Computed values

Q: What does r2SCAN on r2SCAN+rVV10 geometries give for the 180° DW on (010) in o-Hf<sub>0.375</sub>Zr<sub>0.625</sub>O<sub>2</sub> (Pca21) (with the tetragonal pattern reversed and the polar layers in register, which is locally Pbca, one random arrangement of 168 sites) (remark: not checked against measurements)?
A: The domain wall energy is -19 mJ/m².

Task: estimate the r2SCAN+rVV10 result for the 180° wall between polar domains on the (11-20) plane of wurtzite Al<sub>0.750</sub>Lu<sub>0.250</sub>N (the armchair inversion boundary, one random arrangement of 240 sites) (remark: not checked against measurements).
Answer: domain wall energy 265 mJ/m² and average activation energy per unit wall area for moving a flat domain wall by one step 198 mJ/m²